Simulation summary

Formula & System & Theory & Remark & Result \\
\hline
an extra Ru atom in amorphous GeSe & charge +4, mean over cells' lowest sites & DFT (r2SCAN) & a learned potential made the glass; charge or spin leaves the guest in some cells & q_Bader(Ru) 0.03 e; total magnetization 0.0 μB \\
Mn-substituted ZnO in the zinc blende structure, with a Mn cation site fraction of 4.17% & fully relaxed, single Zn46Mn2O48 SQS & DFT-PBEsol & not checked against measurements & energy referenced to the wurtzite polymorph 12.1 meV per formula unit \\